* BBB* → B2* + B* on Ru(0001): optB88-vdW//rev-vdW-DF2 (remark: the same calculation in rev-vdW-DF2 missed its lab check) activation barrier from the adsorbed reactant 0.81 eV
* Cl-decorated MoS2 single layer, 8.6 Cl adatoms per nm², lateral cell area of 1.40 nm²: RPBE//r²SCAN+rVV10 (remark: a rebuilt layer, which a real surface needn't reach) shift of the vacuum level from the unmodified surface (against the potential deep in the slab) 1.08 eV
* the reaction P(CH3)3* → P(CH3)2* + CH3* on Cu(111): harmonic transition-state theory on rev-vdW-DF2 (remark: this method missed its lab check on barriers) log10 of the forward rate constant in s⁻¹ (200 °C) -4.4, log10 of the forward rate constant in s⁻¹ (300 °C) -1.4, log10 of the forward rate constant in s⁻¹ (400 °C) 0.7, log10 of the backward rate constant in s⁻¹ (300 °C, per site at unit coverages) 5.0, log10 of the reaction probability per collision from the gas (300 °C) -5.6
* monoclinic O2Zr, Zn_Zr center, defect charge of -2: r2SCAN meta-GGA (remark: such values missed their lab check) initial-state O 1s binding-energy shift from the perfect crystal (one atom 3.6 Å from the defect's centre) -0.28 eV
* OH-terminated amorphous InGaZnO4 (6.9 OH nm⁻²), Ga atom (bonded to 3 Cl, and to O of the surface) of intact adsorbed GaCl3, surface coverage 0.86 nm⁻²: PBEsol ΔSCF on r²SCAN+rVV10 geometries (remark: its lab check passed, but had no case like this; one small patch, and a learned potential made the glass; the surface is metastable, as it has a lower form; its calibration, in a metal, may not carry over; at best metastable, as a reacted form is lower) core-level Ga 2p3/2 binding energy (from the vacuum level of the adsorbate-free surface, calibrated to one measured line) 1123.39 eV
* cyclo[CH(SiCl)CHCHCHCH](ads) on Si-terminated MoSi2(10-11) (hexagonal phase): rev-vdW-DF2 net Bader charge on the adsorbate -1.15 e, work function change on adsorption (one adsorbate per 1.07 nm²) -0.53 eV, highest harmonic wavenumber of the adsorbate 3103 cm-1
* layered hexagonal phase of Al0.75Sc0.25N with a gallium cation fraction of 16.7%, constrained to stay flat, lattice-matched in plane to wurtzite (0001), biaxially strained by +3%, one SQS supercell (Al28Sc12Ga8N48): r²SCAN+rVV10 (remark: not checked against measurements) energy relative to the wurtzite film 152.5 meV per formula unit
* Ti(CH3CH(CH3)O) adsorbed on Si-terminated C54-TiSi2(111): rev-vdW-DF2 shortest bond from adsorbate Ti to surface Si 2.58 Å, shortest bond from adsorbate Ti to surface Ti 2.75 Å, C-C bond length within the adsorbate 1.52 Å, Ti-O bond length within the adsorbate 1.78 Å, C-O bond length within the adsorbate 1.43 Å
* cyclo[C(CH3)(SiI3)CHCHCHCH] adsorbed on Si-terminated PtSi(011) (axes b < a < c): detailed balance with unit sticking on optB88-vdW//rev-vdW-DF2 (remark: the same calculation in rev-vdW-DF2 missed its lab check on binding energies) log10 of the desorption rate constant in s⁻¹ (200 °C) 0.4, log10 of the desorption rate constant in s⁻¹ (300 °C) 3.8, log10 of the desorption rate constant in s⁻¹ (400 °C) 6.1
* Sb/1H-TaS2 monolayer with one upper-face S monovacancy (one Sb atom, no substrate), landing site when arriving from above, periodic 47-atom sheet: rev-vdW-DF2 work function (on the atom's side) 5.89 eV
* amorphous In-Ga-Zn oxide (In:Ga:Zn = 1:1:2), Zn atom (bonded to 4 O; 3.21 Å from the defect) at an O vacancy holding one H (charge +1; as H on metal; the missing O was bonded to 2 Ga and 1 Zn; nearest metals Ga at 1.7 Å, Ga at 1.9 Å, Zn at 2.0 Å, In at 3.2 Å and Zn at 3.4 Å): r2SCAN meta-GGA (remark: such values missed their lab check; a learned potential made the glass; the sign means little, as η is near 1) quadrupole coupling C_Q of ⁶⁷Zn -21.7 MHz, field-gradient asymmetry η 0.95
* clean RuAl(110) surface, surface Ru atom (bonded to 6 Al and 4 Ru, and to F and Ta of the adsorbate; 0.1 Å above the adsorbate-free surface's top heavy atom; one of 2 alike) beside intact adsorbed TaF5, surface coverage 1.00 nm⁻²: r²SCAN ΔSCF on r²SCAN+rVV10 geometries (remark: its lab check passed, but had no case like this; its calibration, in a metal, may not carry over) core-level Ru 3d5/2 binding energy (from the Fermi level, calibrated to one measured line) 278.85 eV
* an O vacancy near the interface of amorphous ZrO2 on amorphous Al2O3, 4.2 Å into the amorphous Al2O3 from interface 2, at a site bonded to 3 Al: TASK (remark: one site in one model; shallow levels aren't counted; includes a wider rearrangement of the stack; a lower structure may be missing) stable charge with the Fermi level at the VBM of amorphous ZrO2 2 e, stable charge with the Fermi level at the CBM of amorphous ZrO2 0.00 e
* zinc-blende AlAs, Sb_Al center, neutral charge state: PBEsol (partly with r²SCAN force constants) + T-matrix and Boltzmann transport (remark: the same calculation in r2SCAN missed its lab check; from a small supercell, whose images affect the defect strongly) threshold defect concentration (lowering the lattice thermal conductivity at 300 K by 10%) 1.2e+18 cm⁻³, threshold defect concentration (lowering the lattice thermal conductivity at 300 K by 50%) 2.7e+19 cm⁻³
* amorphous Si28B24N54C8H10 cell representing SiBCN with 8 at.% H, reaction B-C + H2 → B-H + H-C of one molecule with one B-C bond, for a single B–C bond of 1.55 Å chosen as representative, the attacked B having 2 N and 1 C nearest neighbours and the leaving C having 2 B and 2 Si, at 99°, 111° and 118° to the bond: rev-vdW-DF2 on r²SCAN+rVV10 geometries (remark: the same calculation in r2SCAN+rVV10 missed its lab check on reaction energies; the glass is a bond-switching model; this glass's gap and easiest reactions may be those of defects) reaction energy (from the free gas and the empty glass, negative if favourable) 1.11 eV
* gaseous ScI, name: scandium monoiodide: CCSD(T)//ωB97X-D3(BJ) (remark: not checked against measurements; a ground state's spin is unsure) vertical ionization energy 6.45 eV, adiabatic ionization energy 6.45 eV, adiabatic electron affinity 1.48 eV
* gas-phase dissociative ionization e⁻ + Sn(iPr)(NMe2) → Sn(NMe2)⁺ + iPr + 2 e⁻: ωB97M-V//ωB97X-D3(BJ) (remark: not checked against measurements) thermochemical threshold energy at 0 K 8.38 eV
* diamond cubic Si in Fd-3m, Be on Si's site, charge -1, spin 1/2, about C3v symmetry, nucleus: Si with 1 Be at 2.20 Å and 3 Si at 2.35 to 2.37 Å, 3.65 Å from the atom with the most spin, mean of 3 alike: r²SCAN on HSE06 geometries (remark: probably depends on the cell's size) net spin on the atom (in its Voronoi cell) 0.022 electrons
* hydroxylated monoclinic HfO2(-111) surface (2.3 terminal OH/nm², 2.3 bridging OH/nm²), B atom (in B2H6; bonded to 3 H, and to O of the surface) of reacted B2H6 (rearranged), surface coverage 0.76 nm⁻²: r²SCAN on r²SCAN+rVV10 geometries (remark: other products may be lower) Bader charge of B (ground state) 1.98 e, Bader charge of B (with the core hole, counting its charge) 0.58 e, adsorbate's gain of Bader electrons with the core hole (which overstates the charge transfer) 0.43
* Mo/1H-WSe2 monolayer with one upper-face Se monovacancy (one Mo atom, no substrate): r²SCAN+rVV10 (remark: this method missed its lab check) binding energy (at its deepest site, against the free atom, positive if bound) 3.66 eV, energy relative to bulk Mo (at its deepest site) 2.33 eV, energy relative to an adatom on the pristine sheet (at its deepest site) -2.93 eV
* methylated amorphous SiO2 with 2.8 × 10¹⁴ Si-CH3/cm² and 1.4 × 10¹⁴ OH/cm² (SiOCH model), dicarbonyl(cyclopentadienyl)(ethyl)ruthenium adsorbed on a full inhibitor layer of bis(dimethylamino)dimethylsilane (bound by SiMe2(NMe2)2 + H* → SiC4H12N* + C2H7N; 0.7 per nm²), lateral cell area: 1.45 nm²: HSE06-D3(BJ)//r²SCAN+rVV10 (remark: not checked against measurements; one patch of a glass that a learned potential made; the slab may have a lower form) molecular adsorption energy (negative if bound) -0.73 eV
* 4H-SiC in P63mc, interstitial Ta, 4H polytype, charge 0, spin 1/2, about C3v symmetry, nucleus: Ta with 6 C at 2.19 to 2.36 Å and 6 Si at 2.25 to 2.48 Å, part of the defect and with the most spin: DD-PBE0 on HSE06 geometries net spin on the atom (in its Voronoi cell) 0.363 electrons
* Pt(111) without adsorbates, one impact of a neutral 4 eV Xe atom, incident angle 45° (0° = normal), undeflected path 1.63 Å from one Pt and 1.95 Å from a second, both in the top layer, sample at 0 K, depths referenced to the topmost host atom, negative outward: r²SCAN molecular dynamics (remark: one trajectory, not a mean) distance from the projectile to its nearest atom (at 1.3 fs) 4.45 Å, distance from the projectile to its nearest atom (at 27.2 fs) 3.98 Å, distance from the projectile to its nearest atom (at 53.7 fs) 3.54 Å, distance from the projectile to its nearest atom (at 80.1 fs) 3.18 Å, distance from the projectile to its nearest atom (at 107 fs) 2.94 Å, distance from the projectile to its nearest atom (at 135.9 fs) 2.65 Å
* SiF4* → SiF3* + F* on Co/Si-terminated CoSi(100): RPBE//rev-vdW-DF2 (remark: DFT didn't follow the whole path) energy of the transition state relative to the gas-phase reactant 1.27 eV